Computed values

We ran PBE on MgCdZn4O6 (space group P3m1) and found that its heat of formation is -1.5 eV per atom.
Experimentally, GaSb (ZnS type, F-43m) has a formation enthalpy of -41.7 kJ/mol (298 K). When 2H-GaSb is calculated with PBE (remark: doubtful: it includes the strain energy of another functional's geometry), the heat of formation is -0.1 eV per atom.
When ordered In$_{2}$S$_{1.5}$Te$_{1.5}$ (space group C2/m) is calculated with PBE+D3(BJ), the heat of formation is -0.4 eV per atom.
We ran r2SCAN on Cd$_{2}$GaTaBi$_{4}$ (space group Pmm2) and found that its heat of formation is 0.4 eV per atom.
When OsPAs (space group Pmn2$_{1}$) is calculated with r2SCAN (remark: doubtful: it includes the strain energy of another functional's geometry), the heat of formation is -0.4 eV per atom.
We ran PET-MAD-S 1.6 (machine-learned potential) on B$_{2}$AsSb (space group P3m1) and found that its heat of formation is 0.2 eV per atom.
When GaAlO3 (space group R3c) is calculated with PBE, the heat of formation is -2.4 eV per atom.
When ordered W$_{0.5}$Mo$_{0.5}$O$_{3}$ (space group P4/mmm) is calculated with PBE, the heat of formation is -2.0 eV per atom.